formula  system  theory  remark  result
hydroxylated α-cristobalite SiO2(101) (single silanols, 4.9 OH/nm²)  band of the antisymmetric deformation of CH3 bonded to C (2 modes per cell) at the reacting site after the step O-MoCl4* + AlEt3 → O-MoEtCl3* + AlEt2Cl (earlier: MoCl5 binds at O-H and loses Cl as HCl), cell covering 1.6 square nanometres  rev-vdW-DF2  such values missed their lab check in r2SCAN+rVV10; the product may have lower forms  intensity-weighted average harmonic wavenumber 1429 cm⁻¹
hydroxylated m-HfO2(-111), OH_t = 2.3 nm⁻² and OH_br = 2.3 nm⁻² (t = terminal, br = bridging)  reaction O-H* + SiMe3(OEt) → O-SiMe3* + EtOH (first ligand exchange), cell cross-section 1.31 nm² parallel to the surface  RPBE//r²SCAN+rVV10  r2SCAN+rVV10 missed its lab check on barriers; a higher saddle may lie on the way; other bonds change too  highest minimum-to-saddle barrier 0.90 eV